the gas-phase dissociation Se(NH2)(NHtBu) → Se(NH2) + NHtBu
functional: r2SCAN-D4//ωB97X-D3(BJ)
remark: not checked against measurements
dissociation energy at 0 K: 1.98 eV